With HSE06+D3(BJ), we obtain for WTa3Se8 (Cm) a calculated band gap of 0.00 eV.
Calculations on an ordered ZnSe0.5Te0.5(0 1 0) slab (Cm) (10.4 Å film) with r2SCAN+D4 yield an ionization potential of 5.67 eV.